We ran PBE on LiGd2Cu (Fm-3m) and found that its density is 6.90 g/cm³, its formation energy with respect to competing phases is 81 meV/atom, its E_coh per atom is 3.16 eV atom⁻¹ and its DOS(EF) is 0.82 per eV per atom.

When Cl7H9P2 (P1) is calculated with r2SCAN+D4, the density is 1.58 g/cm³ and the formation energy with respect to competing phases is 19 meV/atom.